formula; space group; case; method; remark; result
Mg3Zn3Ga2; Cmcm; (010) surface, 10.2 Å film; WC; -; density of states within about 0.2 eV of the Fermi level 0.308 states/eV per atom
Zr2TaSe5Te; Cm; -; optPBE-vdW; -; density of states within about 0.2 eV of the Fermi level 0.402 states/eV per atom
Ti6Ga2C; Fm-3m; (111) surface, 9.4 Å film; PBEsol; -; "density of states within about 0.2 eV of the Fermi level 1.269 states/eV per atom; spin polarisation near the Fermi level 17.97 %; largest spin moment on one atom 0.420 μB"
LaCu2P2; I4/mmm; (100) surface, 11.6 Å film; r²SCAN+SOC; -; density of states within about 0.2 eV of the Fermi level 0.262 states/eV per atom
plutonium; Fddd; (010) face, t_film = 6.9 Å; r²SCAN+SOC; -; density of states within about 0.2 eV of the Fermi level 2.509 states/eV per atom
Ti3Pd4In2; P-3m1; -; r²SCAN+D3(BJ); -; "density of states within about 0.2 eV of the Fermi level 0.766 states/eV per atom; spin polarisation near the Fermi level 15.56 %; largest spin moment on one atom 0.857 μB"
Zr2TiAl; Fm-3m; (110) surface, 7.2 Å film; PBEsol; -; "density of states within about 0.2 eV of the Fermi level 1.391 states/eV per atom; spin polarisation near the Fermi level 4.12 %; largest spin moment on one atom 1.306 μB"
Ta4SiSe8; F-43m; (001) face, t_film = 15.5 Å; MVS; -; density of states within about 0.2 eV of the Fermi level 0.261 states/eV per atom
LaIrGa3; I4mm; -; PBEsol; -; density of states within about 0.2 eV of the Fermi level 0.581 states/eV per atom
RuIrCuAl; P4mm; (110) face, t_film = 6.1 Å; HSE06; -; density of states within about 0.2 eV of the Fermi level 0.588 states/eV per atom
Ti2Te3; C2/m; (001) face, t_film = 17.3 Å; PBEsol; -; density of states within about 0.2 eV of the Fermi level 0.779 states/eV per atom
SrLa2; I4/mmm; (110) surface, 10.6 Å film; r²SCAN+SOC; -; density of states within about 0.2 eV of the Fermi level 1.504 states/eV per atom
Y3RhGa3Si2; P-62m; -; r2SCAN; -; density of states within about 0.2 eV of the Fermi level 0.230 states/eV per atom
Nb5W4Mo; P4/mmm; (101) surface, 12.6 Å film; HISS; -; density of states within about 0.2 eV of the Fermi level 0.589 states/eV per atom
Rh2Co3; R-3m; (10-11) face, t_film = 11.2 Å; r2SCAN; -; "density of states within about 0.2 eV of the Fermi level 0.957 states/eV per atom; spin polarisation near the Fermi level -56.52 %; largest spin moment on one atom 2.216 μB"
Sc3AgIn2; P4/mmm; -; HISS; -; density of states within about 0.2 eV of the Fermi level 0.449 states/eV per atom
Zr3Ti3SiAs2; P-62m; (10-10) face, t_film = 12.0 Å; HSE06; -; density of states within about 0.2 eV of the Fermi level 0.610 states/eV per atom
Ti2CSb; P6_3/mmc; (10-10) face, t_film = 8.3 Å; PBEsol; -; density of states within about 0.2 eV of the Fermi level 1.011 states/eV per atom
CaCuBi; F-43m; (110) face, t_film = 11.6 Å; r2SCAN; -; density of states within about 0.2 eV of the Fermi level 0.066 states/eV per atom
Nb4W3; R-3m; (0001) surface, 19.4 Å film; r²SCAN+SOC; doubtful; density of states within about 0.2 eV of the Fermi level 0.711 states/eV per atom
Li2MgIn; Fm-3m; (110) face, t_film = 14.1 Å; r2SCAN; -; density of states within about 0.2 eV of the Fermi level 0.381 states/eV per atom
Pd2Ag7; P-31m; (10-10) surface, 12.8 Å film; r2SCAN; doubtful; density of states within about 0.2 eV of the Fermi level 0.368 states/eV per atom
Ba2PtCu; R3m; (11-20) face, t_film = 4.4 Å; r2SCAN; -; density of states within about 0.2 eV of the Fermi level 0.876 states/eV per atom
CoNi2Ga6; P-3m1; -; LDA; -; density of states within about 0.2 eV of the Fermi level 0.502 states/eV per atom
V; Im-3m; (10-11) surface, 10.2 Å film; HSE06; -; density of states within about 0.2 eV of the Fermi level 1.069 states/eV per atom
SrAu6Si; R-3m; -; vdW-DF2; -; density of states within about 0.2 eV of the Fermi level 0.329 states/eV per atom
Sc2AsSe; R-3m; -; HSE06; -; "density of states within about 0.2 eV of the Fermi level 0.336 states/eV per atom; mean Fermi velocity 6.773 10⁵ m/s"
La3Cu; P4/mmm; (110) face, t_film = 5.1 Å; HSE06; -; density of states within about 0.2 eV of the Fermi level 1.048 states/eV per atom
HfTaNb2C4; R3m; (11-20) surface, 7.9 Å film; PBEsol; -; density of states within about 0.2 eV of the Fermi level 0.352 states/eV per atom
Sr5Mg; P-62m; (10-10) surface, 18.2 Å film; r2SCAN; doubtful; density of states within about 0.2 eV of the Fermi level 0.977 states/eV per atom
ZrCoNiSn; F-43m; -; r2SCAN; -; "density of states within about 0.2 eV of the Fermi level 0.938 states/eV per atom; mean Fermi velocity 2.397 10⁵ m/s"
W2Pt3Pd; Pmm2; -; r²SCAN+rVV10; -; density of states within about 0.2 eV of the Fermi level 0.543 states/eV per atom